Simulation summary

Q: What does ωB97X-D3(BJ) give for gaseous GeH2Me⁻ (singlet, anion of: dihydrido(methyl)germanium)?
A: The Hirshfeld charge on Ge is -0.35 e, the Hirshfeld partial charge of each terminal H ligand at the Ge center is -0.17 e and the Hirshfeld charge on the CH₃ ligand is -0.31 e.